| formula | space group | system | experiment | method | EA [eV] |
|---|---|---|---|---|---|
| Li₃Sb(112̄0) | P6₃/mmc | 6.8 Å film | Li3Sb (hexagonal, P63/mmc): electron affinity = 2.9 eV (n-type photocathode) | PBE+D3 | 3.32 |